Calculated properties

Compound, Space group, Case, Method, Remark, Result
4H-silicon carbide, -, "substitutional Pt impurity at the Si site (Pt_Si), hexagonal Si position in the 4H lattice, charge q = -1, 3 unpaired e⁻, free-carrier scattering omitted, defects at 1E20/cm3, directional avg.", HSE06 (partly with r2SCAN force constants) + T-matrix and Boltzmann transport, "the same calculation in r2SCAN missed its lab check on dopants that give free carriers; leaves out scattering by the defect's spin or reorientation; from a small supercell, whose images affect the defect strongly", lattice thermal conductivity at 300 K (with only the defect's mass change) 143 W/(m K)
c-boron nitride, -, "substitutional Mg impurity at the B site (Mg_B), N_defect = 1e20 cm^-3, charge state -1, free-carrier scattering omitted", r2SCAN + T-matrix and Boltzmann transport, this method missed its lab check on dopants that give free carriers; the defect's scattering is probably a little low, lattice thermal conductivity at 300 K (with only the defect's force-constant change) 423 W/(m K)
C (carbon), #227, "Sr at a substitutional site (Sr_C), 1 × 10²⁰ cm⁻³ defects in the -1 charge state, 1 unpaired electron each, excluding scattering by free carriers", r2SCAN + T-matrix and Boltzmann transport, this method missed its lab check on dopants that give free carriers; leaves out scattering by the defect's spin or reorientation; its structure depends on the supercell's size, lattice thermal conductivity at 300 K (free paths limited by boundaries to 20 nm) 58.3 W/(m K); lattice thermal conductivity at 300 K (free paths limited by boundaries to 100 nm) 145 W/(m K); lattice thermal conductivity at 300 K (free paths limited by boundaries to 1000 nm) 251 W/(m K)
wurtzite GaN, P63mc, "interstitial Zn, charge +2, no free-carrier scattering, averaged over directions", PBEsol (partly with r2SCAN force constants) + T-matrix and Boltzmann transport, the same calculation in r2SCAN missed its lab check on dopants that give free carriers; the defect's scattering is probably a little low, lattice thermal conductivity at 300 K (1e17 defects/cm³) 224 W/(m K); lattice thermal conductivity at 300 K (1e18 defects/cm³) 218 W/(m K); lattice thermal conductivity at 300 K (1e19 defects/cm³) 181 W/(m K); lattice thermal conductivity at 300 K (1e20 defects/cm³) 93.9 W/(m K); lattice thermal conductivity at 300 K (1e21 defects/cm³) 35.5 W/(m K)